Simulation summary

[rVV10] C₁₂H₁₀AgN₁₂ (P1̄): formation energy = 0.06 eV per atom
[GW (G0W0 from HSE06)] RbBiCl6 (R-3m): calculated band gap = 3.48 eV
[PBEsol] potassium gold copper telluride K₂AuCuTe₂ (C2/m): lowest optical phonon at the zone centre (negative if imaginary) = 12.50 cm⁻¹
[LDA] intermetallic Ni₃AgInBi (P6̄m2): formation energy = 0.26 eV per atom